DFT results

atomic H overlayer on the Si-Ti co-terminated (0001) face of Ti5Si3 (simulation cell of 1.44 nm² in the surface plane) was studied in rev-vdW-DF2 (remark: not checked against measurements; lies above a mixture of thinner and denser layers in rev-vdW-DF2), where its mean formation energy per adsorbate (8.3 per nm², against H2(g)) equals -0.58 eV and its mean formation energy per adsorbate (12.5 per nm², against H2(g)) equals -0.44 eV. Within HSE06 hybrid DFT, an oxygen–hafnium divacancy (Va_O–Va_Hf) in monoclinic hafnium(IV) oxide [#14] (charge -3, spin 1/2, on the O site with 3 Hf at a mean 2.08 Å, about C1 symmetry, nucleus: Hf with 6 O at 2.03 to 2.23 Å, with the most spin) (remark: hardly checked against measurements for such a metal; the orbital term is left out, and may be large; the isotropic part lacks core polarization) is found to have a principal ¹⁷⁷Hf hyperfine value (smallest in size) of 237 MHz, a principal ¹⁷⁷Hf hyperfine value (middle in size) of 248 MHz and a principal ¹⁷⁷Hf hyperfine value (largest in size) of 287 MHz. Within PBE0-D3(BJ)//ωB97X-D3(BJ), SH⁻ formation via B atom loss upon electron attachment to gas-phase B(SH) (remark: not checked against measurements) is found to have a thermochemical threshold energy at 0 K of 1.92 eV. Within r2SCAN+rVV10, reconstructed hydroxylated hexagonal La2O3(0001) (OH-terminated) with 5.0 OH/nm² replaced by Cl (lateral cell area of 1.20 nm²) (remark: a rebuilt layer, which a real surface needn't reach) is found to have a shift of the vacuum level from the unmodified surface (against the potential deep in the slab) of 2.15 eV.